Calculated properties

crystal & case & method & remark & result \\
\hline
AlF$_{2}$I* on Al-terminated Ni$_{2}$Al$_{3}$(10$\bar{1}$1) & - & rev-vdW-DF2 & - & nearest-neighbour distance from adsorbate Al to surface Al 2.53 Å; closest F(ads)–Al(surf) contact 1.87 Å; closest I(ads)–Al(surf) contact 2.78 Å; longest aluminum-fluorine bond length in the adsorbate 1.85 Å; Al–I bond length in the adsorbate 2.75 Å \\
Al(CH3)2 adsorbed on Al-terminated γ-TiAl(110) precovered with 4.4 N(CH3)2 per nm² & 1.37 nm² cell & rev-vdW-DF2 & the layer rearranges into a higher form than its reference, and a lower one may exist & nearest-neighbour distance from adsorbate Al to surface Al 2.73 Å; closest Al(ads)–Ti(surf) contact 3.01 Å; longest aluminum-carbon bond length in the adsorbate 2.05 Å; longest carbon-hydrogen bond length in the adsorbate 1.11 Å \\
Al(CH3)2Cp adsorbed on Al-terminated NiAl(100) & - & rev-vdW-DF2 & an adsorbate's ring lies on the surface, and has nearly left its metal & nearest-neighbour distance from adsorbate Al to surface Al 2.68 Å; closest C(ads)–Al(surf) contact 2.03 Å; longest aluminum-carbon bond length in the adsorbate 2.35 Å; longest carbon-carbon bond length in the adsorbate 1.57 Å \\